compound & case & method & mean bond length from Cd to the ligand's phosphoryl O [Å] & mean bond length from Cd to water [Å] & number of hydrogen bonds donated to the outer waters & number of hydrogen bonds accepted from the outer waters \\
\hline
Cd(C2H4O7P2)(H2O)4²⁻ (aq) & octahedral, singlet, ligand bound by 2 phosphoryl O, protonated at alcohol O; ligand, in any protonation state: 1-hydroxyethane-1,1-diphosphonate & B3LYP-D4/C-PCM with 12 explicit outer waters & 2.295 & 2.367 & 3 & 13 \\